Computed values

GeC in Pm, -1% uniaxial strain along [100]
functional: PBE
longest Ge bond length in the first coordination shell: 2.241 Å

orthorhombic ordered Sn₀.₅Ge₀.₅ in No. 44, -1% axial strain in the [010] direction
functional: r2SCAN
longest Ge bond length in the first coordination shell: 2.651 Å
mean transverse normal strain: 0.229 %

orthorhombic ordered PtGe₀.₂₅Si₀.₇₅ in No. 26, -1% axial strain in the [010] direction
functional: r2SCAN
longest Ge bond length in the first coordination shell: 2.941 Å
mean transverse normal strain: 0.347 %

LaPt2GeSn in Pmm2, -3% uniaxial strain along [001]
functional: PBEsol
longest Ge bond length in the first coordination shell: 2.601 Å

orthorhombic Si₇C₃Ge₄ in No. 44, pressure: 2.5 GPa
functional: PBEsol
longest Ge bond length in the first coordination shell: 2.320 Å
relative volume change: -2.014 %

SnGeO4 in Cmmm, +1.5% uniaxial strain along [100]
functional: PBE
longest Ge bond length in the first coordination shell: 1.956 Å
mean transverse normal strain: -0.228 %

orthorhombic ordered GeTe₀.₅Se₀.₅ in No. 26, biaxially strained by -1.2% in the (001) plane
functional: rVV10
longest Ge bond length in the first coordination shell: 2.866 Å
lattice strain Δd/d_0 of the (001) planes: 1.062 %

SnGeSi2O8 in P1, +1.5% biaxial strain in the (001) plane
functional: r2SCAN
longest Ge bond length in the first coordination shell: 1.754 Å
lattice strain Δd/d_0 of the (001) planes: -0.615 %

GeSi2O6 in C222, at 9 GPa
functional: PBEsol
longest Ge bond length in the first coordination shell: 1.713 Å
relative volume change: -7.250 %

monoclinic ordered Si₀.₁₂₅Ge₀.₈₇₅ in No. 8, biaxially strained by +2% in the (010) plane
functional: r2SCAN
longest Ge bond length in the first coordination shell: 2.512 Å
lattice strain Δd/d_0 of the (010) planes: -0.667 %

monoclinic Pt₂Ni₂GeSi₃ in No. 6, biaxially strained by -0.8% in the (001) plane
functional: PBEsol
longest Ge bond length in the first coordination shell: 2.799 Å
lattice strain Δd/d_0 of the (001) planes: 0.853 %

SnGeN2 in Ima2
functional: r2SCAN
longest Ge bond length in the first coordination shell: 1.909 Å

orthorhombic GeSi₂N₄ in No. 74, biaxially strained by +0.8% in the (001) plane
functional: PBEsol
longest Ge bond length in the first coordination shell: 1.972 Å
lattice strain Δd/d_0 of the (001) planes: -0.589 %

monoclinic ordered Si₀.₅Ge₂.₅N₄ in No. 6, +1.5% axial strain in the [001] direction
functional: PBEsol
longest Ge bond length in the first coordination shell: 1.882 Å
mean transverse normal strain: -0.445 %

orthorhombic Ta₂GeTe in No. 44, biaxially strained by +3% in the (010) plane
functional: PBEsol
longest Ge bond length in the first coordination shell: 2.662 Å
lattice strain Δd/d_0 of the (010) planes: -2.832 %

monoclinic TiNbGe₂Si₂ in No. 5, biaxially strained by +1.6% in the (100) plane
functional: PBE
longest Ge bond length in the first coordination shell: 3.434 Å
lattice strain Δd/d_0 of the (100) planes: -0.671 %

orthorhombic germanium selenide, biaxially strained by +2% in the (100) plane
functional: rVV10
longest Ge bond length in the first coordination shell: 2.659 Å
lattice strain Δd/d_0 of the (100) planes: -1.027 %